{"formula": "amorphous ternary oxide containing indium and gallium in a mole ratio of 1 to 5", "case": "Ga atom (bonded to 5 O; 2.40 Å from the defect) at interstitial H (charge +1; as a hydroxyl; nearest metals Ga at 2.4 Å, Ga at 2.5 Å, Ga at 2.7 Å, Ga at 2.7 Å and In at 3.5 Å)", "xc": "r2SCAN", "remark": "not checked against measurements; a learned potential made the glass; includes a lasting rearrangement of the glass; without the cell's charged background, about 0.2 eV higher per unit of positive charge; with the core hole its sign may differ", "initial-state ΔBE(Ga 1s) vs. the Ga mean in the defect-free film [eV]": 0.11, "Ga 1s binding energy shift in the initial-state approximation, relative to the same atom without the defect [eV]": 0.01}
{"formula": "atomic Si on the stepped Ru(10-15) surface", "case": "1.0 Si atoms/nm², most stable site", "xc": "rev-vdW-DF2", "remark": "this method missed its lab check on pure metals", "adsorption energy of Si referenced to solid Si, negative if exothermic [eV]": -2.06}
{"formula": "GaAs", "case": "Zn-O pair (Zn_Ga–O_As), charge 0, C3v symmetry, local vibrational mode: the highest of 2, 2-fold degenerate", "xc": "r2SCAN", "fraction of the mode's kinetic energy localized on the defect's O atom": 0.92, "mode KE fraction on one Ga at 2.02 Å from defect O (max. of 3 values)": 0.02, "2nd largest fractional contribution to the mode kinetic energy among the 3 Ga neighbours 2.02 Å away from the O of the defect": 0.02, "squared amplitude of the normalised mass-weighted eigenvector on a Ga atom 2.02 Å from the defect O, 3rd largest of 3 such values": 0.02}
{"formula": "amorphous La2Si2O7 network", "case": "reaction Si-O + H2 → Si-H + H-O of one molecule with one Si-O bond, at a representative 1.61 Å Si–O bond, with the attacked Si coordinated by 4 O, and the leaving O by 1 Si and 2 La at 95° and 139° to that bond", "xc": "r²SCAN+rVV10", "remark": "a learned potential made the glass; the attacked bond doesn't fully break", "computed HOMO–LUMO gap of the transition-state cell at Γ [eV]": 3.96, "computed Γ–Γ gap of the periodic cell in the product configuration [eV]": 4.55}
{"formula": "a single Hf adatom on Cu(110)", "xc": "RPBE", "remark": "the same calculation in r2SCAN+rVV10 missed its lab check on barriers; the adatom is metastable, as it's lower once it enters or rearranges the surface; the adatom is partly embedded, or the surface buckles under it", "lowest hopping diffusion barrier [eV]": 0.251, "activation energy for adatom hopping in the second easiest direction [eV]": 2.009, "activation energy for adatom exchange with a surface atom [eV]": 0.024}
{"formula": "RuCl4 + (CH3)3CNH2 → Ru((CH3)3CNH)Cl3 + HCl (protonolysis, gas phase)", "xc": "ωB97X-D3(BJ)", "Ru–N internuclear separation for the new bond in the first-listed product [angstrom]": 1.77, "Mayer bond index for the Ru-N bond formed in the first product": 1.36, "Hirshfeld stockholder charge on the first product's ruthenium atom [e]": 0.50, "distance between the newly bonded H and Cl atoms in the second product [angstrom]": 1.28, "Mayer bond order (MBO) of the newly formed H–Cl bond in the second product": 0.99}
{"formula": "amorphous Si3N4 surface carrying 4.3 × 10¹⁴ NH2/cm² and 4.3 × 10¹⁴ NH/cm²", "case": "band of the antisymmetric C-H stretch of CH3 bonded to N (the 3rd highest in wavenumber of 3 such; 3 modes per cell) at the reacting site after the step N-H* + Hf(NMe2)4 → N-Hf(NMe2)3* + HNMe2, 1.2 nm² surface cell", "xc": "PBEsol", "remark": "such values missed their lab check in r2SCAN+rVV10; one small patch, and a learned potential made the glass; the product may have lower forms", "harmonic freq. (intensity-weighted avg.) [cm⁻¹]": 2871}
{"formula": "intermediate in the formation of Ru(NH2NH)Cl(CO)3 and HCl from RuCl2(CO)3 and N2H4 by vapor-phase protonolysis", "case": "spin multiplicity 1, reacting bonds limited to the existing H-N and the new Ru-N", "xc": "PW6B95-D3(BJ)//ωB97X-D3(BJ)", "remark": "not checked against measurements", "H(298 K) − ΣH(free reactants, 298 K) [kJ/mol]": -103.4}